Calculated properties

1. O vacancy near the o-Hf₀.₅Zr₀.₅O₂(100)/a-SiO₂ interface, 0.7 Å into the amorphous SiO2 from interface 2, at a site bonded to 1 Hf + 1 Si, Fermi level at the VBM of orthorhombic Hf0.5Zr0.5O2, against O2 molecules: HISS (remark: one site in one model; includes a wider rearrangement of the stack; probably a metastable form; not checked against measurements) formation energy, charge state +2 -5.38 eV
2. gas-phase dissociation SiCpF2 → SiF2 + Cp: ωB97M-V//ωB97X-D3(BJ) (remark: not checked against measurements) 0 K bond dissociation energy 0.82 eV
3. gaseous ReCl3, name: rhenium trichloride: ωB97M-V without VV10//ωB97X-D3(BJ) (remark: not checked against measurements) mean static electronic polarisability 12.4 Å^3
4. polar orthorhombic (Pca21) HfO2 with La on 6.25% of the cation sites and Mo on 3.12% of the cation sites, stress-free, one quasi-random Hf29La2MoO64 cell, single domain, axis 1 the long one and 3 along the polarization as counted from fluorite: PBEsol (remark: not checked against measurements) piezoelectric tensor component d33 -2.4 pm/V, piezoelectric tensor component d31 -5.0 pm/V, piezoelectric tensor component d32 -1.7 pm/V, piezoelectric tensor component d15 -3.3 pm/V, piezoelectric tensor component d24 8.2 pm/V, d33,f with in-plane substrate clamping, along c -4.47 pm/V
5. amorphous SiO2 with 4.1 OH per nm², reaction [C4H11O2Si]* + Ru(tmm)(CO)3 → [C4H11O2Si]Ru(tmm)(CO)2* + CO (Ru(tmm)(CO)3 = tricarbonyl(trimethylenemethane)ruthenium) at a full inhibitor layer of butyltrihydroxysilane (bound by Si(nBu)(OH)3 + H* → SiC4H11O2* + H2O; 2.8 per nm²), less one molecule per cell,, 1.45 nm² cell: optB88-vdW//r2SCAN+rVV10 (remark: not checked against measurements; from a constrained structure, not a true saddle; one patch of a glass that a learned potential made; the slab has a lower form) apparent activation energy relative to the separated reactants 0.88 eV, ΔE‡ (from the adsorbed state) 1.79 eV
6. dimolybdenum nitride [I4₁/amd]: PBEsol on rescaled r2SCAN geometries (remark: not checked against measurements) bulk Sharvin conductance per unit area in the [001] direction at room temperature 0.892 ×10¹⁵ S/m²
7. Ti3SiC2 [P63/mmc], r2SCAN structure: HSE06 average Fermi velocity 6.74 ×10⁵ m/s
8. monoclinic hafnium oxide [P2₁/c], Hᵢ–Nᵢ pair, charge +1, spin 1/2, about C1 symmetry, nucleus: Hf with 7 O at 2.05 to 2.33 Å and 1 N at 2.18 Å, 2.18 Å from the atom with the most spin: r2SCAN on HSE06 geometries (remark: this charge is never the stable one) atomic spin population (Voronoi partitioning) -0.006 electrons